{"formula": "Mo((CH3)3CN)2(N(CH3)2) adsorbed on Mo(110)", "xc": "RPBE//rev-vdW-DF2", "remark": "the same calculation in rev-vdW-DF2 missed its lab check", "formation energy (against Mo(s), CH4(g), NH3(g) and H2(g)) [eV]": 9.59}